When a polar o-phase (Pca21) Hf0.5Zr0.5O2 (110) film with 8 layers of metal ions and vacuum on both sides (polar axis [001], Hf planes alternating with Zr planes, NH-for-O substitution at a coverage of 3 per 37 Å² on each surface) is calculated with one-shot HSE06 on r2SCAN+rVV10 orbitals and geometries (remark: this method missed its lab check; sensitive to the arrangement of H; the k-mesh can miss a band edge), the ionisation energy from the bulk band edge (mean of both faces) is 6.92 eV. When oxygen-vacancy–fluorine complex near the interface of an amorphous HfO2 film on amorphous InGaZnO4 (d_int = 0.8 Å (in a-InGaZnO4, from interface #1)) is calculated with r2SCAN (remark: one site in one model; a nearby site is lower; a lower state of another sort isn't counted; includes a wider rearrangement of the stack; a lower structure may be missing; not checked against measurements), the fluorine binding energy with respect to interstitial F 5.0 Å into amorphous InGaZnO4 (positive = bound), Fermi level at the valence-band maximum of amorphous InGaZnO4 is 0.75 eV, the E_b (positive if bound) vs. interstitial F 5.0 Å into amorphous InGaZnO4, E_F at mid-gap of amorphous InGaZnO4 is 0.75 eV and the binding energy (positive if bound) relative to interstitial F 5.0 Å into the amorphous InGaZnO4, Fermi level at the CBM of amorphous InGaZnO4 is 0.75 eV. When brookite TiO2 with 4 Hf for Ti in 8 formula units (one quasi-random cell, stress-free, space group P1) is calculated with r2SCAN+rVV10 (remark: not checked against measurements; the brookite cell's phonons weren't tested), the average Hf bond length is 2.068 Å, the ECoN(Hf) is 5.9, the average Ti bond length is 1.956 Å and the ECoN(Ti) is 5.8. When the aqueous cleavage of the Si-O bond of C6H18O3Si3 (SMILES C[Si]1(C)O[Si](C)(C)[O:2][Si:1](C)(C)O1, between its mapped atoms) by water (+3 explicit H2O, pure H2O, associative, not the lowest path found) is calculated with ωB97M-V/C-PCM//B3LYP-D4 (remark: this method missed its lab check), the Gibbs free energy barrier at 25 °C (largest rise from the reactants or any preceding minimum) is 159.5 kJ/mol. When Si on Hf's site in HfSi [Pnma] is calculated with PBEsol + dilute-defect thermodynamics (remark: not checked against measurements), the effective energy of formation of the defect at low temperature, stoichiometric crystal is 2.98 eV. When gas-phase CO⁺ formation via e⁻ + Ni(CO)4 → Ni(CO)3 + CO⁺ + 2e⁻ is calculated with r2SCAN-D4//ωB97X-D3(BJ) (remark: not checked against measurements), the thermochemical threshold at 0 K is 15.23 eV. We ran transition-state theory on ωB97M-V//r2SCAN+rVV10 on the reaction OH* + CF3C2H4SH → C3H4F3S* + H2O on OH-terminated amorphous SiO2 (4.1 OH nm⁻²) (10 Pa gas pressure, 1.45 nm² cell) (remark: r2SCAN+rVV10 missed its lab check on sticking probabilities; an unconfirmed saddle; one patch of a glass that a learned potential made; the slab has a lower form; with estimated vibrations) and found that its log10(r_net / s⁻¹) per site at 150 °C, competing reactions neglected is -11.2, its log10(r_net / s⁻¹) per site at 250 °C, competing reactions neglected is -9.3, its log10(r_net / s⁻¹) per site at 350 °C, competing reactions neglected is -8.0 and its log10(r_net / s⁻¹) per site at 450 °C, competing reactions neglected is -7.1. We ran scalar-relativistic MP2 on the helium–cadmium neutral-atom pair in isolation (CM-frame energies, classical scattering off the repulsive wall of the lowest electronic state found) (remark: not checked against measurements) and found that its σ_m at 100 eV is 1.68 Å², its σ_m at 300 eV is 0.830 Å², its σ_m at 1000 eV is 0.347 Å² and its σ_m at 3000 eV is 0.127 Å². We ran r2SCAN+rVV10 on the reaction Si-C + H2O → Si-OH + H-C of one molecule with one Si-C bond in H-free amorphous silicon oxycarbide with 9 at.% C (Si42C10O64 model) (at one 1.94 Å bond picked for a low transition state, with the attacked Si bonded to 3 O and 1 C, and the leaving C to 4 Si at angles of 106°, 110° and 114° to the bond, at the transition state) (remark: the glass is a bond-switching model) and found that its Bader charge on the attacked Si atom is 3.22 e, its leaving C Bader charge is -2.73 e, its atoms-in-molecules (AIM) net charge of the molecule's oxygen is -1.42 e and its Bader effective charge of the H atom that undergoes transfer is 0.67 e. When an isolated pair of neutral S and Ta atoms (lowest electronic state found) is calculated with scalar-relativistic r2SCAN, the ε_HOMO(R = 0.25 Å) is -5.42 eV, the ε_HOMO(R = 0.3 Å) is -3.68 eV, the ε_HOMO(R = 0.35 Å) is -2.91 eV, the ε_HOMO(R = 0.4 Å) is -3.17 eV, the ε_HOMO(R = 0.45 Å) is -4.09 eV and the ε_HOMO(R = 0.5 Å) is -3.86 eV. When the reactant complex of the gas-phase abstraction Cu(acac)2 + CH3 → Cu(CH3C(O)CHC(CH2)O)(acac) + CH4 (triplet; acac: acetylacetonate) is calculated with ωB97X-D3(BJ), the entropy change from the isolated reactants at 298 K and 1 bar is -116.0 J/(mol K), the additional inter-reactant Cu–C bond distance is 2.53 Å, the Cu-C MBO (additional reactant–reactant bond) is 0.18, the Hirshfeld fragment charge (first reactant) is -0.02 e and the sum of atomic spin populations over the first reactant is 1.14. We ran RPBE on cubic elemental silicon [No. 227] (under uniaxial tension along [111], all other stress components relaxed) and found that its true tensile stress σ at ε = 15% is 17.9 GPa, its true tensile stress σ at ε = 17.5% is 18.4 GPa, its true tensile stress σ at ε = 20% is 18.3 GPa and its true tensile stress σ at ε = 22.5% is 17.3 GPa.